First-principles data

With HSE06-D3(BJ)//r2SCAN+rVV10, we obtain for the etch step CHF3(g) → CHF2 (on 1 S) + F (on 2 Mo) (CHF3 breaking its C-F bond) on monolayer MoS2, with one top S in 16 missing (periodic surface cell, 1.40 nm² in area) (remark: not checked against measurements) a net energy change ΔE from infinitely separated reactants to the lowest-energy product structure found for the same dissociation (whether or not bonded as in the equation) of 0.83 eV.

With r2SCAN+rVV10, we obtain for the etch step *AlF2 + HF(g) → *AlF2-F + H (on 1 O) (HF splitting its H-F bond) on amorphous Al<sub>2</sub>O<sub>3</sub> with 7.2 × 10¹⁴ F atoms/cm² (Al site with initial bonds d(Al–F) = 1.65 and 1.72 Å, d(Al–O) = 1.79 and 1.82 Å, A<sub>cell</sub> = 1.11 nm²) (remark: not checked against measurements; one patch of a glass that a learned potential made; one site of one small amorphous model; other bonds change too; the surface is metastable, as it has a lower form) a lowest-energy-product ΔE for the same dissociation, from separated reactants, bonding may differ from the equation of -2.09 eV.